Mo15Ta (Pm-3m) / PET-OMAD-S (machine-learned potential) / longitudinal wave velocity of the polycrystalline aggregate 5.872 km/s / transverse wave speed cT in a polycrystalline solid 2.894 km/s / Debye temperature ΘD from the average sound velocity 388.3 K
SnAg4Ba (F-43m) / PET-OMat-S (machine-learned potential) / longitudinal wave velocity of the polycrystalline aggregate 3.015 km/s / transverse wave speed cT in a polycrystalline solid 1.366 km/s / Debye temperature ΘD from the average sound velocity 160.0 K
CoPt2Cu (P4/mmm) / BEEF-vdW / longitudinal wave velocity of the polycrystalline aggregate 4.387 km/s / transverse wave speed cT in a polycrystalline solid 2.315 km/s / Debye temperature ΘD from the average sound velocity 320.2 K
PbAlNb6 (Pm-3) / PET-OMAD-S (machine-learned potential) / longitudinal wave velocity of the polycrystalline aggregate 4.731 km/s / transverse wave speed cT in a polycrystalline solid 2.215 km/s / Debye temperature ΘD from the average sound velocity 283.8 K
PtPdCo6Zr8 (P2/m) / PBEsol (remark: doubtful) / longitudinal wave velocity of the polycrystalline aggregate 4.630 km/s / transverse wave speed cT in a polycrystalline solid 1.882 km/s / Debye temperature ΘD from the average sound velocity 250.7 K
PdCoFeMn (I-4m2) / PBEsol (remark: not the ground state) / longitudinal wave velocity of the polycrystalline aggregate 5.609 km/s / transverse wave speed cT in a polycrystalline solid 3.107 km/s / Debye temperature ΘD from the average sound velocity 454.7 K
TaMnSr2O6 (Fm-3m) / PBEsol (remark: doubtful: the cell is unstable against strain in DFT) / longitudinal wave velocity of the polycrystalline aggregate 6.899 km/s / transverse wave speed cT in a polycrystalline solid 3.929 km/s / Debye temperature ΘD from the average sound velocity 571.4 K
CdHg2La (Fm-3m), in the unit cell of LaHg2Tl / PET-MAD-S 1.6 (machine-learned potential) / longitudinal wave velocity of the polycrystalline aggregate 2.491 km/s / transverse wave speed cT in a polycrystalline solid 1.147 km/s / Debye temperature ΘD from the average sound velocity 129.7 K